DFT results

According to DFT-PBEsol, FeCo3 (space group Pmm2) (+1% biaxial strain in the (001) plane, other dimensions held) has a mean distance to the nearest neighbour of 2.464 Å, a shortest distance from Co to its first shell of neighbours of 2.457 Å and a longest distance from Co to its first shell of neighbours of 2.512 Å. According to DFT-PBEsol, hexagonal nickel(II) sulfide ((0001) in-plane biaxial strain of +2%, no out-of-plane cell relaxation) has a mean distance to the nearest neighbour of 2.373 Å, a shortest distance from S to its first shell of neighbours of 2.373 Å and a longest distance from S to its first shell of neighbours of 2.373 Å. According to DFT-PBE, hexagonal SnPt ([11-20] axis strained by +2%, remaining dimensions unchanged) has a mean distance to the nearest neighbour of 2.778 Å, a shortest distance from Sn to its first shell of neighbours of 2.800 Å and a longest distance from Sn to its first shell of neighbours of 2.803 Å. According to DFT-PBE, V6PtPd (space group P4/mmm) (+1% biaxial strain in the (001) plane, other dimensions held) has a mean distance to the nearest neighbour of 2.645 Å, a shortest distance from Pd to its first shell of neighbours of 2.646 Å and a longest distance from Pd to its first shell of neighbours of 3.217 Å.